Simulation summary

fcc Ag, (001) surface plane, 8.0 Å thick film by LDA → density of states within about 0.2 eV of the Fermi level 0.262 states/eV per atom
CoNiSi₂ in Pmm2, (110) surface plane, 6.5 Å thick film by PBEsol → density of states within about 0.2 eV of the Fermi level 0.607 states/eV per atom, spin polarisation near the Fermi level -0.79 %, largest spin moment on one atom 0.060 μB
BaCr2As2 in I4/mmm, (101) surface, 7.8 Å film by PBE (remark: not the ground state) → density of states within about 0.2 eV of the Fermi level 0.623 states/eV per atom, spin polarisation near the Fermi level -19.61 %, largest spin moment on one atom 3.335 μB
TaNbCN in Pmm2, (010) surface plane, 11.0 Å thick film by PBEsol → density of states within about 0.2 eV of the Fermi level 0.378 states/eV per atom
Co₃Ge₂ in P6̄m2, (112̄0) surface plane, 7.7 Å thick film by PBE → density of states within about 0.2 eV of the Fermi level 1.019 states/eV per atom, spin polarisation near the Fermi level -34.22 %, largest spin moment on one atom 0.965 μB
Co₂Ag₂Al₃ in Cm, (010) surface plane, 5.7 Å thick film by PBE → density of states within about 0.2 eV of the Fermi level 0.950 states/eV per atom
VTaC2 in P4/mmm by PBEsol → density of states within about 0.2 eV of the Fermi level 0.489 states/eV per atom, mean Fermi velocity 5.306 10⁵ m/s, shear modulus (Hill average) 226.6 GPa, Young's modulus (Hill average) 552.7 GPa, elastic constant C11 622.6 GPa, elastic constant C12 244.8 GPa
PdNiAlBi in Pmn21, (100) surface, 8.3 Å film by PBE → density of states within about 0.2 eV of the Fermi level 0.511 states/eV per atom
HfZrTaSe₆ in P312 by LDA → density of states within about 0.2 eV of the Fermi level 0.379 states/eV per atom
LiFeAs, (100) film, about 8 Å thick by PBEsol → density of states within about 0.2 eV of the Fermi level 0.689 states/eV per atom, spin polarisation near the Fermi level -30.35 %, largest spin moment on one atom 2.047 μB
Si₂CGe in P3m1 by r2SCAN → density of states within about 0.2 eV of the Fermi level 0.168 states/eV per atom
Heusler LiPd₂Ge, (110) surface plane, 4.2 Å thick film by WC → density of states within about 0.2 eV of the Fermi level 0.433 states/eV per atom